Computed values

| formula | space group | system | functional | remark | result |
|---|---|---|---|---|---|
| gaseous Ni(PF3)4 | - | name: tetrakis(trifluorophosphine)nickel | ωB97X-D3(BJ) | - | Hirshfeld atomic charge of Ni -0.26 e; Hirshfeld charge on each trifluorophosphine ligand 0.06 e |
| wurtzite AlN with B on 8.33% of the cation sites | - | (0001) film at -2% biaxial strain, one quasi-random Al44B4N48 cell | r²SCAN | the same calculation in r2SCAN+rVV10 missed its lab check | high-frequency relative permittivity ε<sub>∞</sub> perpendicular to c 4.20; high-frequency relative permittivity ε<sub>∞</sub> along c 4.45 |
| w-AlN | - | vanadium incorporated on the Al sublattice, neutral, 2 unpaired electrons, averaged over directions | r2SCAN + T-matrix and Boltzmann transport | this method missed its lab check; leaves out scattering by the defect's spin or reorientation | defect density required to reduce the lattice thermal conductivity by 10% at 300 K 7.6e+18 per cm³; defect density required to reduce the lattice thermal conductivity by 50% at 300 K 1.4e+20 per cm³ |
| the gas-phase dissociative electron attachment e⁻ + MoCpH(CO) → MoH(CO)⁻ + Cp | - | - | PBE0-D3(BJ)//ωB97X-D3(BJ) | not checked against measurements; a ground state's spin is unsure | thermochemical reaction threshold ΔE(0 K) 2.82 eV |
| chlorine-terminated silicon (100) in the 2×1 reconstruction (one Cl at each end of every dimer) | - | one impact of a neutral 25 eV Ar atom, incident along the normal, on a line that passes 0.51 Å from Cl 1.9 Å above the top and 0.27 Å from Si at the top, slab at 0 K, depths below the host's highest atom, negative above it | r2SCAN molecular dynamics | one trajectory, not a mean | PE gain (t = 284 fs) 12.60 eV; PE gain (t = 452 fs) 11.18 eV |
| gaseous Ni(CO)2(NCMe) | - | name: (acetonitrile)dicarbonylnickel | ωB97X-D3(BJ) | - | central atom–ligand distance d(Ni–C) 1.772 Å; distance between Ni and N 1.933 Å; θ(C–Ni–C) 120 deg; C–Ni–N angle 120 deg |
| a shorted capacitor of polar (Pca21) Hf0.5Zr0.5O2 (001) between Mo(110) electrodes | - | 8 cation planes thick, ordered alloy, bcc Mo strained to fit the film, abrupt single-domain model, polarization counted from cubic fluorite, with 1/2 O added for each outermost cation at its top interface, polarized toward the top interface | TASK on r2SCAN+rVV10 geometries | the same calculation in HSE06 missed its lab check | Φ<sub>n</sub> (P pointing away from the interface) 1.90 eV; φ<sub>Bn</sub> at the interface where P points from the film into the electrode 1.81 eV; p-type Schottky barrier with polarisation pointing away from the interface 3.44 eV; Φ<sub>p</sub> (P pointing toward the interface) 3.53 eV |
| decomposition of adsorbed cyclo[CH(SiI<sub>3</sub>)CHCHCHCH] to surface-bound cyclopentadienyl and SiI<sub>3</sub> on the silicon-terminated (021) face of C49-TiSi<sub>2</sub> (lattice constants a < c < b) | - | - | harmonic transition-state theory on RPBE//rev-vdW-DF2 | - | common logarithm of the reaction probability per molecule striking the surface from the gas at 300 °C -17.8 |
| amorphous InGaZnO4 | - | O atom (bonded to 3 In and 1 Zn; 3.10 Å from the defect) at interstitial H (charge -1; as a hydroxyl; nearest metals Ga at 2.7 Å, In at 2.8 Å, In at 2.8 Å, Zn at 2.9 Å and In at 2.9 Å) | HSE06 on r2SCAN geometries | such values missed their lab check; a learned potential made the glass; it may ionize in a larger cell; metals trap two of the electrons, and in HSE06 such forms are almost never as stable as charge +1 | ¹⁷O quadrupole coupling C_Q (eQV_zz/h) -2.66 MHz |
| α-cristobalite SiO2(101) with 4.9 single silanols per nm² | - | etch step (*O)3SiH + HCl(g) → (*O)2SiHCl + *OH (HCl breaking the Si-O back bond), 1.63 nm² cell | r2SCAN+rVV10 | - | Si-Cl distance at the transition state (a bond that the reaction forms) 2.28 Å; O-H distance at the transition state (a bond that the reaction forms) 0.99 Å; scissile Cl–H bond length in the transition structure 2.04 Å; scissile Si–O bond length in the transition structure 1.91 Å |
| near-interfacial nitrogen vacancy in the Si<sub>3</sub>N<sub>4</sub>/Si(111) system | - | 5.1 Å into the amorphous Si3N4 from interface 2, at a site bonded to 3 Si | HISS | one site in one model; a metastable level in HSE06; not converged with the cell's size; the same calculation in HSE06 missed its lab check | ε(0/-1) − E<sub>VBM</sub>, Si 0.69 eV |
| cubic AsGa | - | Cl incorporated on the As sublattice, charge +2, no free-carrier scattering, 1e20 defects/cm³ | HSE06 (partly with r2SCAN force constants) + T-matrix and Boltzmann transport | the same calculation in r2SCAN missed its lab check on dopants that give free carriers; the defect's scattering is probably a little low; rough, as a distortion around the defect is nearly unstable | LTC at 300 K with the defect modelled solely by changes in interatomic force constants 21.4 W/m·K |
| gas-phase dissociative electron attachment e⁻ + Zr(OiPr)2 → Zr(OiPr)⁻ + OiPr | - | - | ωB97M-V//ωB97X-D3(BJ) | not checked against measurements; a ground state's spin is unsure; spin-contaminated | thermochemical reaction threshold ΔE(0 K) 4.61 eV |
| clean Si(001)-(2×1) with the top three layers replaced by Ge | - | reaction AsH3(g) → AsH2* + H* (dissociative adsorption) at the two atoms of one dimer (bare Ge and bare Ge), 2.36 nm² cell | RPBE//r2SCAN+rVV10 | not checked against measurements | reactant adsorption energy (negative if bound) -0.17 eV; overall reaction energy, from the separated reactants to the product -0.93 eV |
| adsorbed AlCl3 on a hydroxylated monoclinic ZrO2(-111) slab with 2.3 terminal OH, 2.3 bridging OH and 2.3 H2O per square nanometre | - | 0.75 intact molecules per nm² | r2SCAN+rVV10 | distant slab atoms move, so it may depend on the cell's size; a bond of the surface opens | minimum Cl-Zr distance between adsorbate Cl and surface Zr 2.71 Å; minimum Al-O distance between adsorbate Al and surface O 1.83 Å; min. d(H···Cl), H-bond with surface O-H as the donor 2.35 Å; largest change in Al–Cl bond distance upon adsorption 0.217 Å |
| MgO | Fm-3m | Li on Mg's site next to a vacancy of Mg, in its lowest form at each charge | HSE | the supercell may bias an open shell's anisotropy; not checked against measurements | lowest principal value of the force dipole tensor at defect charge q = 0 (positive when it dilates the crystal) -1.5 eV; median of the three elastic dipole tensor eigenvalues for the defect with charge 0 (positive when the crystal tends to expand) 6.7 eV; largest eigenvalue of the defect force-dipole tensor at charge 0 (positive when the defect expands the lattice) 9.1 eV |